Calculated properties

Al(N(CH3)2)2(EtCp) adsorbed on Al/Ni-terminated NiAl(110); rev-vdW-DF2; minimum adsorbate–surface Al–Ni distance: 2.40 Å; minimum Al-Al bond length between adsorbate and surface: 2.83 Å; minimum adsorbate–surface N–Al distance: 2.06 Å; d$_{max}$(C-C) within the adsorbate: 1.52 Å; internal Al-C bond length of the adsorbate: 2.06 Å; internal Al-N bond length of the adsorbate: 1.99 Å